First-principles data

SOGGA gives Fe6Co3Ni in Amm2 (remark: doubtful: the cell and its end members may not have kept one structure) an energy of mixing from Fe3Co2 and Fe3Ni2 in the Fmmm structure of 24.71 meV/atom.
GGA-PBEsol gives Fe3CoNi in Cmcm (remark: doubtful: the cell and its end members may not have kept one structure) an energy of mixing from Fe3Co2 and Fe3Ni2 in the Fmmm structure of 48.38 meV/atom.